Computed values

monoclinic MoO₆TiZr (Pc); r2SCAN+U and HSE06; C11: 278 GPa; C12: 195 GPa; C13: 164 GPa; C22: 278 GPa; C23: 165 GPa; C33: 440 GPa
orthorhombic Bi₃CoO₇ (Ama2); r2SCAN+U; C11: 248 GPa; C12: 81.1 GPa; C13: 81.2 GPa; C22: 195 GPa; C23: 70.9 GPa; C33: 217 GPa
half-Heusler AsLiZn; r²SCAN; C11: 115 GPa; C12: 34.2 GPa; C44: 51.7 GPa
Fe3Al2Si3O12 (Cc); r2SCAN+U and HSE06; C44: 94.8 GPa; C55: 99.0 GPa; C66: 95.0 GPa; C15: -0.4 GPa; C25: 0.0 GPa; C35: -0.3 GPa
monoclinic Ag₂In₂STe₃ (C2); r2SCAN+rVV10 and r2SCAN; C46: -0.3 GPa
orthorhombic O₇SrTi₂Zn₂ (Imm2); r²SCAN; C44: 55.8 GPa; C55: 54.5 GPa; C66: 82.3 GPa
tetragonal C₂H₃InO₅ (I-42d); r2SCAN+rVV10 and r2SCAN; C11: 65.0 GPa; C12: 17.0 GPa; C13: 30.7 GPa; C33: 73.9 GPa; C44: 14.2 GPa; C66: 1.6 GPa
rhombohedral Ni₂O₆SnZr (R3); r2SCAN+U and HSE06; C15: -1.6 GPa
orthorhombic CaO₄V₂ (C222₁); r2SCAN+U and HSE06; C44: 110 GPa; C55: 91.3 GPa; C66: 139 GPa
gamma-AlBaF₅; r²SCAN; C44: 30.1 GPa; C55: 26.7 GPa; C66: 24.0 GPa; C15: 0.3 GPa; C25: -1.2 GPa; C35: 1.3 GPa
Ta3W(PO4)6 (R3); r2SCAN+U and HSE06; C11: 129 GPa; C12: 30.1 GPa; C13: 47.8 GPa; C33: 70.8 GPa; C44: 56.6 GPa; C14: -15.1 GPa
tetragonal Ba₄OSb₂ (I4mm); r2SCAN+rVV10 and r2SCAN; C11: 71.0 GPa; C12: 22.9 GPa; C13: 22.7 GPa; C33: 56.7 GPa; C44: 18.4 GPa; C66: 26.8 GPa
C5H4MgN2O5 (P21); r2SCAN+rVV10 and r2SCAN; C11: 111 GPa; C12: 32.6 GPa; C13: 23.1 GPa; C22: 48.6 GPa; C23: 33.8 GPa; C33: 39.4 GPa
orthorhombic B₄LiNaO₇ (Fdd2); r²SCAN; C44: 66.6 GPa; C55: 49.3 GPa; C66: 62.1 GPa
rhombohedral BiInMg₂O₆ (R3); r²SCAN; C11: 267 GPa; C12: 111 GPa; C13: 88.2 GPa; C33: 229 GPa; C44: 79.0 GPa; C14: 3.8 GPa
K2ZnBr4 (P21); r2SCAN+rVV10 and r2SCAN; C46: -0.8 GPa